Computed values

Cs₂H₂SSe (space group Pm), using the Rb₂H₂SSe cell parameters by DFT-HSE06 -> theoretical energy gap 4.09 eV
Ca₃ZnAl₃In₂ (space group P-62m) by SevenNet-0 (machine-learned potential) -> incompressibility 46 GPa
KScPo₂ (space group P6₃/mmc) by DFT-r2SCAN -> density 5.906 g cm⁻³, average distance from each atom to its closest neighbor 3.181 Å, a 4.411 Å, lattice parameter c 16.76 Å, average nearest-neighbor distance at the 6-coordinate Sc site 3.049 Å
Pt₂NiZn (space group Cmmm) by DFT-HSE06 -> incompressibility 215 GPa